DFT results

Q: What does harmonic transition-state theory on RPBE//rev-vdW-DF2 give for CH3C(CH3)OH* → CH3C(CH2)OH* + H* on Ru(0001)?
A: The log10(k1/s⁻¹), forward step, T = 200 °C is 8.4, the log10(k1/s⁻¹), forward step, T = 300 °C is 9.2, the log10(k1/s⁻¹), forward step, T = 400 °C is 9.8 and the log10 of the reverse reaction rate per site in s⁻¹ at unit coverages and 300 °C is 4.8.

Task: estimate the harmonic transition-state theory on optB88-vdW//rev-vdW-DF2 result for *MoBr4 + *Al → *MoBr3 + *AlBr on Mo(110) (remark: the same calculation in rev-vdW-DF2 missed its lab check on barriers; close to its periodic image, so may depend on the cell's size; a reactant or product has no intact minimum; further bonds break past the saddle).
Answer: log10(kf/s⁻¹) at 200 °C, per site at unit coverages 8.4, log10(kf/s⁻¹) at 300 °C, per site at unit coverages 9.2 and log10(kf/s⁻¹) at 400 °C, per site at unit coverages 9.7